NaLiAl2Te4 (space group I-4), wavelength: 1550
functional: crystal optics for second-harmonic generation (r2SCAN's bands, shifted to HSE06's gap)
optical birefringence at 1550 nm: 0.033
shortest phase-matched second-harmonic wavelength: 1049 nm

Li2AlBS4 (space group I-4), wavelength: 1550
functional: crystal optics for second-harmonic generation (r2SCAN's bands, shifted to HSE06's gap)
optical birefringence at 1550 nm: 0.037
shortest phase-matched second-harmonic wavelength: 653 nm

cubic silver tetracyanoborate (space group P-43m)
functional: crystal optics for second-harmonic generation (r2SCAN's bands, shifted to HSE06's gap)
optical birefringence at 1550 nm: 0.000